Computed values

| Formula | Space group | Functional | Electron self-trapping energy [eV] | Depth of the self-trapped electron's level [eV] | Depth of the level of an electron self-trapped on Zr [eV] |
|---|---|---|---|---|---|
| monoclinic lithium zirconium oxide | C2/c | r2SCAN meta-GGA | 0.36 | 1.69 | 1.69 |